DFT results

r2SCAN run on orthorhombic InSrZn2 (#51) finished: C_abs/V of a small sphere in water (400–700 nm) = 17 μm²/μm³, C_abs/V of a small sphere in water (700–1350 nm) = 5.3 μm²/μm³
r²SCAN+U run on triclinic Cr3Mn3Nb2O16 (#1) finished: 300 K effective density of valence-band states N_V = 2e+20 cm^-3, energy offset ΔE to the next same-spin valence band = 0.04 eV, depth of the opposite-spin valence-band top below the VBM = 1.33 eV